Calculations on an O atom (bonded to 1 In and 2 Ga; 3.45 Å from the defect) at an O vacancy (charge +2; the missing O was bonded to 2 Ga and 1 Zn; nearest metals Zn at 2.3 Å, Ga at 2.5 Å, Ga at 2.7 Å, In at 3.3 Å and Ga at 3.8 Å) in reduced-density amorphous InGaZnO4 (ρ = 5.24 g cm⁻³) with DFT (r2SCAN) (remark: such values missed their lab check; a learned potential made the glass; includes a lasting rearrangement of the glass) yield a quadrupole coupling C_Q of ¹⁷O of 2.81 MHz and a field-gradient asymmetry η of 0.43.